Computed values

BaSrCaWO$_{6}$ in Pc was studied in r2SCAN, where its bulk modulus equals 124 GPa.
Ba3NiNb2O9 in P-3m1 was studied in r2SCAN, where its theoretical band gap equals 2.89 eV.